## CaK2C2O6 [R-3m], +1.5% uniaxial strain along [1-100]
GLLB-SC results
CBM effective mass: 1.65 m₀

## TaInK4Cl12 [R-3m], +3% biaxial strain in the (0001) plane, other dimensions held
DFT-PBEsol results
remark: doubtful
CBM effective mass: 2.16 m₀